Computed values

At the HISS level, NbCr3C4 (Pm-3m) (remark: doubtful: the cell and its end members may not have kept one structure) shows an energy relative to the composition-weighted average of NbC and CrC in their Fm-3m forms of -37.09 meV atom⁻¹.
According to HSE06, Nb3CrC4 (Pm-3m) (remark: doubtful) has an energy relative to the composition-weighted average of NbC and CrC in their Fm-3m forms of -12.73 meV atom⁻¹.